Simulation summary

Calculations on LaAu7Zn5 in Imm2 with DFT-r2SCAN yield a density of states at the Fermi level with spin-orbit coupling of 0.33 per eV per atom.
Calculations on Sc4AuSnN2 in P-6m2 with DFT-r2SCAN yield a density of states at the Fermi level with spin-orbit coupling of 0.35 per eV per atom.
Calculations on HfPtZn in P-62m with DFT-r2SCAN yield a density of states at the Fermi level with spin-orbit coupling of 0.47 per eV per atom and an E_coh (SOC) of 5.09 eV atom⁻¹.
Calculations on Zr3Ti3GaSb2 in P-62m with DFT-r2SCAN yield a density of states at the Fermi level with spin-orbit coupling of 0.27 per eV per atom.
Calculations on La6RuIr2Pd in R3 with DFT-r2SCAN yield a density of states at the Fermi level with spin-orbit coupling of 0.48 per eV per atom.
Calculations on YbCo2Ge2 in I4/mmm with DFT-r2SCAN yield a density of states at the Fermi level with spin-orbit coupling of 1.32 per eV per atom.
Calculations on Ti6TaFe5 in Immm with DFT-r2SCAN yield a density of states at the Fermi level with spin-orbit coupling of 0.82 per eV per atom and an E_coh (SOC) of 4.94 eV atom⁻¹.
With DFT-r2SCAN, we obtain for ZrTiSn in I4/mmm a density of states at the Fermi level with spin-orbit coupling of 0.52 per eV per atom.